First-principles data

Task: estimate the r²SCAN result for YAg4Zn2 in I4/mmm.
Answer: unscreened Drude plasma energy 5.50 eV, minimum Drude plasma frequency over polarization directions 5.45 eV, energy of the lowest plasmon mode 9.78 eV, plasmonic quality factor −ε1/ε2 at 633 nm 0.84, solar absorptance of an opaque sample 30 % and visible light transmittance of a 10 nm film 32 %